Computed values

* CsBaTiF₆ (cesium barium titanium fluoride) in Imma, no. 74: HSE size of the largest magnetic moment inside any titanium atomic sphere 0.71 μB